DD-r2SCAN run on 4H-SiC, silicon-site titanium complexed with carbon-site sulfur, ground-state configuration in each charge state (remark: not checked against measurements) finished: lowest eigenvalue of the elastic dipole tensor in charge state +1, with the Fermi level at the VBM (positive for lattice expansion) = 8.0 eV, median eigenvalue of Pij for q = +1 and EF = Ev (positive = lattice expansion) = 27.6 eV, most positive principal value of the elastic dipole tensor for charge state +1, Fermi level pinned at the VBM (positive for an expansive defect) = 29.5 eV